Simulation summary

MoS₂ (2H polytype, P63/mmc) containing 7.7×10²⁰ N atoms per cm³ on 2.08% of its S lattice sites, undoped r2SCAN+rVV10 cell shape and volume, layered bulk with periodically placed neutral dopants | r2SCAN on r2SCAN+rVV10 geometries (remark: the same calculation in HSE06 missed its lab check) | change from spin-orbit coupling in the optical effective mass (undoped host with as many holes in rigid bands) 0.0 %